Computed values

When a (010) film of La₂SnSe (film thickness ~12 Å, plane indexed on the ordered lattice, Y replacing the outermost La atoms) is calculated with MGGAC, the WF is 3.01 eV.

We ran DFT-HSE06 on iodine at the selenium position (site 1 of 8) in a sheet of ordered Hf₀.₅Ti₀.₅TaSe₄ (1/32 substitution) (remark: doubtful) and found that its WF is 5.23 eV.

We ran DFT-PBEsol on the (10-10) surface of YNi2Ge in P63/mmc (3.5 Å film) and found that its WF is 3.35 eV.

When the (001) face of NbNiGe in I4/mmm (6.4 Å slab) is calculated with HSEsol (remark: doubtful), the WF is 3.93 eV.

When the (110) face of ordered W₀.₅Mo₀.₅Ge₂ in P4/mmm (7.0 Å slab) is calculated with vdW-DF3-opt1, the WF is 4.58 eV.

When the (101) surface of CrNi4 in I4/m (8.7 Å film) is calculated with optB88-vdW, the WF is 4.37 eV.

We ran r2SCAN+rVV10 on the (110) surface of Co4Pt5Cu in P4/mmm (7.6 Å film) and found that its WF is 5.15 eV.

We ran r2SCAN+D3(BJ) on the (010) surface of TiNb2Mo3 in Amm2 (9.1 Å film) and found that its WF is 4.61 eV.

When the (10-10) surface of ZrNiAl in P-62m (5.9 Å film) is calculated with DFT-r2SCAN, the WF is 3.60 eV.

When the (10-11) face of CoNi₄ in R-3m (6.3 Å slab) is calculated with DFT-r2SCAN, the WF is 4.64 eV.

When the (100) face of FeRh₂Ge in I4/mmm (7.9 Å slab) is calculated with DFT (LDA), the WF is 5.02 eV.

When the (110) face of TaW₂Mo in P4mm (6.7 Å slab) is calculated with HSE12s, the WF is 4.83 eV.

We ran DFT-r2SCAN on the (010) face of Au₆Ag₂In in C2/m (8.3 Å slab) and found that its WF is 4.76 eV.

When the (11-20) surface of SrCa3Cu4 in P3m1 (6.2 Å film) is calculated with DFT-HSE06, the WF is 3.16 eV.

When the (100) surface of Lu2Au2In in P4/mbm (3.9 Å film) is calculated with rMS-RPBEl, the WF is 3.57 eV.

We ran HSEsol+SOC on the (110) face of TiTaMoRh in F-43m (11.1 Å slab) and found that its WF is 4.69 eV.

When the (111) surface of WMo in Fd-3m (14.5 Å film) is calculated with r2SCAN+SOC, the WF is 4.23 eV.

When a (100) film of CoZnSn (film thickness ~10 Å, plane indexed on the ordered lattice, Cu replacing the outermost Co atoms) is calculated with DFT-r2SCAN, the WF is 4.59 eV.

When the (11-20) surface of Nb2V2CN3 in P3m1 (4.3 Å film) is calculated with r2SCAN+D3(BJ), the WF is 3.88 eV.

When the (11-20) face of BaYPd₂Ga₂ in P-3m1 (9.0 Å slab) is calculated with DFT-PBEsol, the WF is 3.27 eV.

We ran DFT-r2SCAN on the (100) face of YCoGe₂ in Cmcm (4.1 Å slab) and found that its WF is 3.58 eV.

When the (001) face of Nb₂Sn₃ in Cmce (10.6 Å slab) is calculated with DFT-r2SCAN, the WF is 4.26 eV.

When the (001) surface of Ti2As in Pnma (8.1 Å film) is calculated with DFT-HSE06, the WF is 4.02 eV.

We ran DFT-HSE06 on the (001) face of Pt₄In in Imma (20.8 Å slab) and found that its WF is 4.57 eV.

When the (11-20) face of CsPtF₆ in R-3m (12.0 Å slab) is calculated with DFT-r2SCAN, the WF is 8.24 eV.

We ran DFT-PBEsol on the (100) surface of Ti5Cr in Cmmm (6.7 Å film) and found that its WF is 4.54 eV.

We ran DFT-HSE06 on the (100) face of La₃PdZn in C2/m (8.2 Å slab) and found that its WF is 2.71 eV.

When the (010) face of Ir₇Rh₃ in C2/m (3.8 Å slab) is calculated with DFT-r2SCAN, the WF is 5.58 eV.

We ran DFT (LDA) on the (001) face of K2NiF4-type Sr₂RuO₄ (6.3 Å slab) and found that its WF is 2.77 eV.

We ran TASK on the (110) surface of Ta2AuAl in P4mm (6.0 Å film) and found that its WF is 4.23 eV.

We ran DFT-HSE06 on the (10-11) face of Nb₆Cu₇ in R-3m (12.6 Å slab) and found that its WF is 3.84 eV.

When the (110) face of ordered LaGa₀.₈Al₀.₂ in P4/mmm (10.5 Å slab) is calculated with DFT-r2SCAN, the WF is 2.73 eV.